First-principles data

1. Rb<sub>2</sub>BiSbO<sub>4</sub> in C2, No. 5, uniaxial strain ε = +1.5% along [100]: DFT-r2SCAN volume 21 Å³/atom
2. NaLaVO4 in P4/nmm, -0.75% uniaxial strain along [001]: DFT-HSE06 (remark: not the ground state) volume 13 Å³/atom